formula & space group & system & method & remark & result \\
\hline
ordered InAs0.25P0.75 & #215 & P-site vacancy, in the growth that favours it most & r²SCAN+rVV10 with HSE06 band edges & - & formation energy in the +3 charge state with the Fermi level at the valence band maximum 1.31 eV; formation energy in the +2 charge state with the Fermi level at the valence band maximum 1.52 eV; formation energy in the +1 charge state with the Fermi level at the valence band maximum 1.30 eV; formation energy in the 0 charge state with the Fermi level at the valence band maximum 2.09 eV; formation energy in the -1 charge state with the Fermi level at the valence band maximum 2.67 eV; formation energy in the -2 charge state with the Fermi level at the valence band maximum 4.41 eV \\
AgZnInTe3 & #8 & antisite In on the Zn sublattice & HSE & - & donor level (0/+) above Ev 1.01 eV; donor level (0/+) below Ec 0.01 eV \\
V4SiSe4S4 & #216 & (100)-oriented surface, top layer 2 Se, then 2 S & r²SCAN & - & outward displacement of the outermost Se atoms relative to the slab centre 0.05 Å \\
Nb3Te4 & #176 & neutral Nb-site vacancy, Nb-rich & r²SCAN+rVV10 & - & defect formation energy 1.5 eV \\
CaNi2Al8 & #55 & (010)-oriented surface, top layer Al, then CaAl & r²SCAN & - & directionally averaged tensile surface stress 1.5 N/m \\
beta-Lu2Si2O7 & - & (111)-oriented surface, top layer O, then LuO, from the bulk band edges & r²SCAN & - & E_vac − E_VBM 6.8 eV \\
ReO2F3 & #14 & (10-4)-oriented surface, top layer O0.5F0.5 (out of ReO2F2), then Re0.5O0.5F0.5 (out of ReO2F2), half a layer of F, half a layer of F, Re0.5O1.5F1.5 (out of ReO2F2), ReO1.5F1.5 (out of ReO2F2) and F & r²SCAN+rVV10 & - & directionally averaged tensile surface stress 0.0 N/m \\
Sr2TbAlSe5 & Cmc21 & Mg on Tb's site & r²SCAN+rVV10 with HSE06 band edges & 4f levels left out & acceptor level (-/0) above Ev 0.47 eV; acceptor level (-/0) below Ec 1.99 eV \\